Simulation summary

When Na₂ScNpS₄ in P2/m, monoclinic is calculated with r2SCAN, the ⟨q_Bader⟩(Na) is 0.87 e, the ⟨q_Bader⟩(Sc) is 1.89 e, the ⟨q_Bader⟩(Np) is 1.87 e and the ⟨q_Bader⟩(S) is -1.37 e.

When MgInGa2 in P4/mmm is calculated with r2SCAN, the ⟨q_Bader⟩(Mg) is 1.54 e, the ⟨q_Bader⟩(In) is -0.34 e and the ⟨q_Bader⟩(Ga) is -0.60 e.

We ran r2SCAN on Zr2NiRu in P4/mmm and found that its net magnetic moment μ is 0.0 Bohr magnetons per atom.

We ran r2SCAN on BaYbSi₄N₇ in P6₃mc, hexagonal and found that its conduction-band density-of-states effective mass is 5.6 m_0, its Nc at 300 K is 3.3e+20 per cm³, its energy separation to the next conduction band of the same spin is 0.00 eV, its energy offset to the CBM of the other spin channel is 3.12 eV, its valence-band hole effective mass is 2.1 m_0 and its mh* (DOS) is 4.4 m_0.

We ran r2SCAN on Ti₂Pd₃Au in P4mm, tetragonal and found that its incompressibility is 179 GPa.

When V₆FeCo in I4/mmm, tetragonal is calculated with r2SCAN, the g(EF) is 0.61 per eV per atom.

When Fe₄Rh₄Pt₅ in I4/m, tetragonal is calculated with r2SCAN, the E_form is -0.2 eV atom⁻¹.

We ran r2SCAN on V2WMo3 in Cmmm and found that its average volume per atom is 15 Å^3/atom.